Within HSE06 hybrid DFT, H-decorated C_Si near the (001) Si–HfO2 interface (interface 1 (HfO2 on the upper Si(001) face), 3.2 Å into the Si) (remark: one site in one model; the passivant doesn't stay bonded at the defect; its depth differs with its charge; not checked against measurements) is found to have an energy gained on binding H from an interstitial site 7.9 Å deep in the Si (positive if bound), with E_F at the Si valence-band maximum of 1.97 eV and a binding energy relative to interstitial H at a depth of 7.9 Å in the Si (positive if bound) with the Fermi level at Si midgap of 1.97 eV.